{"compound": "Si dangling bond (three Si back-bonds) near the interface of SiO2 on Si0.75Ge0.25(001) coherently strained to Si", "system": "0.8 Å into the Si0.75Ge0.25 from interface 2, total charge -1, reaction: Si-H → bare Si + H in a nearby bond", "method": "r²SCAN", "remark": "one path at one site in one model; the same calculation in HSE06 missed its lab check", "energy of the transition state relative to the neutral passivated site alone and an electron at the conduction edge of Si0.75Ge0.25 [eV]": 2.40}